When Hf(NMe2)4 adsorbed on GaAs(100)-(2×2), ending in As-S pairs (coverage 0.78 per nm², intact) is calculated with rev-vdW-DF2//r2SCAN+rVV10 (remark: not checked against measurements; a bond of the surface opens), the adsorption energy (negative if bound) is -1.02 eV.
We ran r2SCAN+rVV10//rev-vdW-DF2 on HCN_ad on the CoAl(110) facet terminated by both Al and Co in the presence of 14.3 preadsorbed aluminum atoms per nm² (cell cross-section 0.91 nm^2) (remark: the same calculation in rev-vdW-DF2 missed its lab check on clean surfaces; the slab's lower magnetic state isn't used) and found that its adsorption energy (negative if bound) is -1.66 eV and its change in adsorption energy from the clean surface (positive if weaker) is 1.00 eV.
When Ru(CO)4 adsorbed on Ru/Si-terminated CsCl-type RuSi(110) precovered with 4.1 I per nm² (0.97 nm² cell) is calculated with RPBE//rev-vdW-DF2 (remark: the same calculation in rev-vdW-DF2 missed its lab check on clean surfaces), the adsorption energy (negative if bound) is -0.08 eV.
We ran r2SCAN+rVV10 on SiMe3Cl adsorbed on bare amorphous HfO2 (intact molecule, surface coverage 0.84 nm^-2) (remark: not checked against measurements; one small patch, and a learned potential made the glass; at best metastable, as a reacted form is lower in r2SCAN+rVV10) and found that its adsorption energy (negative if bound) is -1.08 eV.
We ran RPBE//rev-vdW-DF2 on AlH3(N(CH3)3) adsorbed on Al/Rh-terminated RhAl(110) precovered with 3.0 CH2CHCH2 per nm² (cell cross-section 1.01 nm^2) (remark: the same calculation in rev-vdW-DF2 missed its lab check on clean surfaces) and found that its adsorption energy (negative if bound) is -1.01 eV.
We ran rev-vdW-DF2 on O3 on PF3-precovered Ru(0001) (2.9 PF3/nm²) (cell cross-section 1.02 nm^2) (remark: this method missed its lab check on clean surfaces; an adsorbed state may be short-lived; only a state on top of the layer, and a chemisorbed one may have been missed; it may split as it lands) and found that its adsorption energy (negative if bound) is -0.14 eV.
When Ta(NtBu)(NEt2)3 adsorbed on Si(110), with one H on each top Si atom (coverage 0.60 per nm², intact) is calculated with rev-vdW-DF2//r2SCAN+rVV10 (remark: not checked against measurements), the adsorption energy (negative if bound) is -0.80 eV.
When SiHCl3 adsorbed on Si-terminated CoSi2(111) precovered with 2.7 Me-amd per nm² (1.49 nm² cell, Me-amd: N,N'-dimethylacetamidinate) is calculated with optB88-vdW//rev-vdW-DF2 (remark: the same calculation in rev-vdW-DF2 missed its lab check on clean surfaces; the layer has a lower arrangement that the search missed), the adsorption energy (negative if bound) is -0.59 eV.
When SiH3Cl adsorbed on Si-terminated Mo3Si(110) precovered with 7.4 Br per nm² (cell cross-section 1.35 nm^2) is calculated with rev-vdW-DF2 (remark: this method missed its lab check on clean surfaces), the adsorption energy (negative if bound) is -0.26 eV.
When Si2Cl6 on Si-precovered (15.6 nm⁻²), Si-terminated NiSi2(111) (cell cross-section 1.15 nm^2) is calculated with RPBE//rev-vdW-DF2 (remark: the same calculation in rev-vdW-DF2 missed its lab check on clean surfaces), the adsorption energy (negative if bound) is 0.43 eV and the change in adsorption energy from the clean surface (positive if weaker) is 0.05 eV.
We ran RPBE//rev-vdW-DF2 on Rh(acac)3 adsorbed on Rh(211) precovered with 5.6 NH per nm² (1.78 nm² cell, acac: acetylacetonate) (remark: the same calculation in rev-vdW-DF2 missed its lab check on clean surfaces) and found that its adsorption energy (negative if bound) is 0.30 eV.
We ran optB88-vdW//rev-vdW-DF2 on Al(CH3)3 adsorbed on the N(CH3)2-precovered (4.3 nm⁻²), Al/Sc-terminated Al3Sc(111) surface (cell cross-section 1.16 nm^2) (remark: the same calculation in rev-vdW-DF2 missed its lab check on clean surfaces; the surface itself rearranges) and found that its adsorption energy (negative if bound) is -1.06 eV.
We ran rev-vdW-DF2//r2SCAN+rVV10 on SiMe4 adsorbed on bare bixbyite Y2O3(111) (intact molecule, surface coverage 0.52 nm^-2) (remark: not checked against measurements) and found that its adsorption energy (negative if bound) is -0.64 eV.
When SiH3(NiPr2) adsorbed on fluorinated bixbyite In2O3(111) with 3.4 bridging F per nm² (intact molecule, surface coverage 0.56 nm^-2) is calculated with rev-vdW-DF2//r2SCAN+rVV10 (remark: not checked against measurements; at best metastable, as a reacted form is lower in r2SCAN+rVV10; a bond of the surface opens), the adsorption energy (negative if bound) is -0.79 eV.
When AlCl3 adsorbed on Al-terminated RuAl(100) precovered with 1.9 tmm per nm² (1.07 nm² cell, tmm: trimethylenemethane) is calculated with optB88-vdW//rev-vdW-DF2 (remark: the same calculation in rev-vdW-DF2 missed its lab check on clean surfaces), the adsorption energy (negative if bound) is -2.64 eV and the change in adsorption energy from the clean surface (positive if weaker) is -0.06 eV.
We ran rev-vdW-DF2 on Cl_ad on the Si-terminated NbSi2(10-12) slab already carrying 3.9 N adatoms per nm² (cell cross-section 1.53 nm^2) (remark: this method missed its lab check on clean surfaces; the surface itself rearranges; the layer rearranges into a lower form than its reference; the search may have missed a lower arrangement of the layer) and found that its adsorption energy (negative if bound) is -3.76 eV and its change in adsorption energy from the clean surface (positive if weaker) is -0.03 eV.